First-principles data

Compound	Symmetry	System	Functional	Density of states within about 0.2 eV of the Fermi level [states/eV per atom]
SrPd$_{2}$Al(11$\bar{2}$0)	No. 166	8.7 Å film	PBEsol	0.518
Y5Sc4In4	I4/m	(101) surface, 8.8 Å film	vdW-DF3-opt1	1.597